Computed values

[SCAN] ordered GeTe₀.₂₅Se₀.₇₅ [No. 160] (remark: doubtful: it includes the strain energy of another functional's geometry): ΔH_mix relative to GeTe (R3m) and GeSe (R3m) = 15.22 meV atom⁻¹